Simulation summary

Q: What does r2SCAN meta-GGA give for ordered NaAsSe0.5S1.5 [P1]?
A: The density is 3.15 g/cm³, the energy above competing phases is 0 meV/atom and the cohesive energy is 3.12 eV/atom.

Task: estimate the DFT (PBEsol) result for MgZrGa2 [P4/mmm].
Answer: density 6.05 g/cm³ and states at Fermi level 0.29 per eV per atom

Q: What does r2SCAN+rVV10 give for ordered Hg0.5Cd0.5O [R-3m]?
A: The density is 8.88 g/cm³ and the cohesive energy is 2.83 eV/atom.

Q: What does r2SCAN meta-GGA give for Mg3(BO3)2 [Pnnm]?
A: The density is 3.10 g/cm³, the energy above competing phases is -11 meV/atom and the cohesive energy is 6.03 eV/atom.
In experiments on it, the density is 3.1 g/cm³ (kotoite, measured specific gravity).

Q: What does DFT (PBEsol) give for Pt2Ge [I4/mmm]?
A: The density is 15.60 g/cm³ and the states at Fermi level is 0.27 per eV per atom.

Q: What does r2SCAN meta-GGA give for KLaMo2O6 [Fm-3m]?
A: The density is 6.17 g/cm³, the energy above competing phases is 71 meV/atom, the cohesive energy is 5.81 eV/atom and the states at Fermi level is 0.28 per eV per atom.

Task: estimate the r2SCAN+rVV10 result for PtNbNBr4 [P4].
Answer: density 5.47 g/cm³, energy above competing phases 444 meV/atom and cohesive energy 3.73 eV/atom

Q: What does r2SCAN meta-GGA give for Ca3NH3 [Pm-3m]?
A: The density is 2.01 g/cm³, the energy above competing phases is 65 meV/atom and the cohesive energy is 3.34 eV/atom.

Task: estimate the r2SCAN meta-GGA result for NaCa2Pd2 [Immm].
Answer: density 4.46 g/cm³, energy above competing phases 70 meV/atom, cohesive energy 3.15 eV/atom and states at Fermi level 0.34 per eV per atom

Task: estimate the r2SCAN meta-GGA result for zinc blende MnSe.
Answer: density 4.46 g/cm³, energy above competing phases -204 meV/atom and cohesive energy 3.82 eV/atom
As measured, MnSe (Fm-3m) has a density of 5.45 g/cm³. As measured, MnSe (α, Fm-3m) has a cohesive energy of 697.9 kJ/mol (0 K, mass spectrometry).

Task: estimate the r2SCAN meta-GGA result for CuHgSi3As5 [P1].
Answer: density 5.49 g/cm³, energy above competing phases 31 meV/atom and cohesive energy 3.34 eV/atom

Task: estimate the r2SCAN+rVV10 result for Cs2Ge2Se5 [C2/c].
Answer: density 4.28 g/cm³, energy above competing phases -25 meV/atom and cohesive energy 3.42 eV/atom
As measured, Cs2Ge2Se5 (monoclinic) has a density of 4.26 g/cm³ (calculated from X-ray cell).

Q: What does r2SCAN+rVV10 give for TaS3 [P21/m]?
A: The density is 6.14 g/cm³, the energy above competing phases is 8 meV/atom and the cohesive energy is 5.35 eV/atom.
As measured, TaS3 (phase not stated) has a density of 5.959 g/cm³ (x-ray).

Q: What does DFT (PBE) give for SrBe2 [P6/mmm]?
A: The density is 2.78 g/cm³, the energy above competing phases is 531 meV/atom, the cohesive energy is 2.53 eV/atom and the states at Fermi level is 0.88 per eV per atom.

Task: estimate the r2SCAN meta-GGA result for NaHSe [Pmc21].
Answer: density 2.91 g/cm³, energy above competing phases 35 meV/atom and cohesive energy 2.65 eV/atom

Task: estimate the r2SCAN+rVV10 result for Zr2Cu [I4/mcm].
Answer: density 7.24 g/cm³, cohesive energy 5.47 eV/atom and states at Fermi level 1.288 per eV per atom

Task: estimate the r2SCAN meta-GGA result for Si2N3H [Cmc21].
Answer: density 2.74 g/cm³, energy above competing phases -20 meV/atom and cohesive energy 5.43 eV/atom

Q: What does optB86b-vdW give for ZnSb2O3Cl2 [Pnma]?
A: The density is 4.63 g/cm³.

Q: What does r2SCAN meta-GGA give for Y3TaO7 [C2221]?
A: The density is 6.35 g/cm³, the energy above competing phases is -12 meV/atom and the cohesive energy is 7.37 eV/atom.

Q: What does r2SCAN+D4 give for ZrCl4 [C2/m]?
A: The density is 2.94 g/cm³.
In the lab, ZrCl4 (monoclinic, P2/c) shows a density of 2.803 g/cm³ (288 K).

Task: estimate the r2SCAN+rVV10 result for Cs2AuSbCl6 [Fm-3m].
Answer: density 4.44 g/cm³, energy above competing phases 87 meV/atom and cohesive energy 3.05 eV/atom

Task: estimate the r2SCAN meta-GGA result for Pt3Si5P [Imm2].
Answer: density 8.65 g/cm³, energy above competing phases 189 meV/atom, cohesive energy 5.20 eV/atom and states at Fermi level 0.28 per eV per atom

Task: estimate the r2SCAN meta-GGA result for NaPH2 [Imm2].
Answer: density 1.51 g/cm³, energy above competing phases 20 meV/atom and cohesive energy 2.53 eV/atom

Q: What does r2SCAN meta-GGA give for ScNbMo2Ga [P4/nmm]?
A: The density is 7.61 g/cm³, the energy above competing phases is 147 meV/atom, the cohesive energy is 5.11 eV/atom and the states at Fermi level is 0.65 per eV per atom.